DFT results

formula	space group	case	theory	remark	electron affinity χ [eV]
BaSeF6	R-3m, rhombohedral	(01-12) slab, terminated by F over 2 F, from the bulk band edges	DFT (r2SCAN)	-	2.9
BaZn3ScGaO7	P63mc, hexagonal	(10-10) slab, terminated by 2 O over BaZnScO, from the bulk band edges	hybrid DFT (HSE06)	-	2.3
cation-ordered orthorhombic zinc titanium nitride	-	(010) slab, terminated by ZnTiN2 over ZnTiN2, pattern: 1 of 2 that end so, from the bulk band edges	hybrid DFT (HSE06)	-	1.8
triclinic zinc molybdenum oxide	-	(01-1) slab, terminated by O over 2 O, from the bulk band edges	DFT (r2SCAN)	-	3.6
K3AuSn4	Pmmn, orthorhombic	(100) slab, terminated by Sn over K3AuSn2, from the bulk band edges	hybrid DFT (HSE06)	-	3.1
Ba3SiO	Imma, orthorhombic	(121) slab, terminated by 2 Ba over Ba, from the bulk band edges	r2SCAN+rVV10	The ionisation energy lies outside the usual range, so it may be wrong	1.4
Ag2ZnZr2F14	C2/m, monoclinic	(100) slab, terminated by F (out of AgF3) over AgF2 (out of AgF3) and Zr, from the bulk band edges	hybrid DFT (HSE06)	-	6.4
Au3F8	P21/c, monoclinic	(010) slab, terminated by F over Au, from the bulk band edges	hybrid DFT (HSE06)	-	6.8
Na2Mn(SO4)2	C2/c	(11-1) surface, ending in half a plane of O over MnO3, from the bulk band edges	r2SCAN+U	-	2.1
double perovskite Ca2AlTaO6	-	(010) slab, terminated by a half-occupied layer of O over a half-occupied layer of O, Ca, O, AlTa, O, Ca and 2 O, from the bulk band edges	hybrid DFT (HSE06)	-	2.7
Y2VO4(PO4)	I-4m2	(110) surface, ending in 2 O over YP, from the bulk band edges	hybrid DFT (HSE06)	-	4.0
CaNbF6	C2/m	(11-1) surface, ending in F over CaNbF4, from the bulk band edges	DFT (r2SCAN)	-	3.9
BaPr2MnS5	I4/mcm	(001) surface, ending in half a plane of S over BaMn, from the bulk band edges	DFT (r2SCAN)	4f levels left out	4.6
Ba3Sn2	P43212	(001) surface, ending in Ba over Sn, from the bulk band edges	hybrid DFT (HSE06)	-	1.5
Hf2Ru3Sb2	R3m, rhombohedral	(01-15) slab, terminated by Hf over Ru and Sb, from the bulk band edges	DFT (r2SCAN)	-	2.8
Sr2PO3N	Pnma	(101) surface, ending in 2 O over Sr, from the bulk band edges	hybrid DFT (HSE06)	-	-0.1
Y6IrO12	R-3	(11-20) surface, ending in Y over O, from the bulk band edges	DFT (r2SCAN)	-	3.0
gallogermanate bromide sodalite (Na4Ga3Ge3O12Br)	-	(211) slab, terminated by a half-occupied layer of O over O, a half-occupied layer of Na, NaGaGeO (out of NaGaGeO2) and 2 O, from the bulk band edges	hybrid DFT (HSE06)	-	3.4
Sr2SnS4	Ama2, orthorhombic	(110) slab, terminated by S over 3 S, from the bulk band edges	hybrid DFT (HSE06)	-	3.5
CaMnF6	Fm-3m	(111) surface, ending in half a plane of Ca over 3 F, from the bulk band edges	r2SCAN+U	-	5.4
ZnBe2Te3	Cc	(33-1) surface, ending in ZnBe2Te3 over ZnBe2Te3, from the bulk band edges	DFT (r2SCAN)	-	3.0
Ti(CO3)2	P21/c	(001) surface, ending in half a plane of O over Ti, from the bulk band edges	hybrid DFT (HSE06)	-	6.4
Cd2Mn3O8	C2/m, monoclinic	(100) slab, terminated by Cd over 4 O, from the bulk band edges	r2SCAN+U	-	3.3
Sr2MnSi2O7 melilite	-	(100) slab, terminated by O over Sr, from the bulk band edges	r2SCAN+U	-	2.2
Ag3InAl2Se6	I-4, tetragonal	(105) slab, terminated by InSe over Se, from the bulk band edges	hybrid DFT (HSE06)	-	4.5
GaAlO3	R32, rhombohedral	(01-12) slab, terminated by 2 O over GaAl, from the bulk band edges	hybrid DFT (HSE06)	-	1.9
Y2MnO4(AsO4)	I-4m2, tetragonal	(310) slab, terminated by O over O, O, YMn and O, from the bulk band edges	r2SCAN+U	-	5.2
MgBeTe2	I-42d, tetragonal	(102) slab, terminated by Te over Mg2Be2Te2, from the bulk band edges	hybrid DFT (HSE06)	-	3.1
C22H18CuLu2N2O18	P-1, triclinic	(001) slab, terminated by H (out of HO) over O (out of HO) and CO, from the bulk band edges	r2SCAN+rVV10	-	4.5
La5Ir2O12	C2/m, monoclinic	(100) slab, terminated by 2 La over 4 O, from the bulk band edges	hybrid DFT (HSE06)	-	1.9
SnSiS3	P21/c	(100) surface, ending in half a plane of S over Si, from the bulk band edges	r2SCAN+rVV10	-	3.8
potassium triniobate (KNb3O8)	Cmcm, orthorhombic	(100) slab, terminated by KNb3O8 over KNb3O8, from the bulk band edges	DFT (r2SCAN)	-	3.7